Calculated properties

Task: estimate the result of a mean-field microkinetic model on r2SCAN+rVV10//rev-vdW-DF2 (worse than guessing on published processes) for thermal ALD of Ni on Ni(111) from Ni(dmap)2, then chd (doses: 10 Pa for 2 s then 100 Pa for 10 s, with 5 s purges, chd: 1,3-cyclohexadiene, dmap: 1-dimethylamino-2-propoxide) (remark: this model missed its lab check; the model has no sink for the precursor's carbon, so any that stays limits growth; self-limited growth, with solid C favoured).
Answer: net Ni atom uptake per ALD cycle at 200 °C 0.15 atoms/nm², net Ni atom uptake per ALD cycle at 300 °C 0.99 atoms/nm² and net Ni atom uptake per ALD cycle at 400 °C 1.1 atoms/nm²

Task: estimate the result of a mean-field microkinetic model on optB88-vdW//rev-vdW-DF2 (worse than guessing on published processes) for thermal ALD of NiSi on Ni/Si-terminated NiSi(010) (axes b < a < c) from Ni(EtCp)2, then SiH2Cl2 (doses: 10 Pa for 2 s then 100 Pa for 10 s, with 5 s purges) (remark: this model missed its lab check; growth from the precursor alone may be false; the model has no sink for the precursor's carbon, so any that stays limits growth; some by-products' volatility is assumed; no growth of NiSi, with solid SiC favoured; that may be false, as this functional puts deposition too far uphill; a gap in growth may be false, as a full layer can jam in the model).
Answer: net Ni atom uptake per ALD cycle at 300 °C 0.038 atoms/nm² and net Si atom uptake per ALD cycle at 300 °C 0.076 atoms/nm²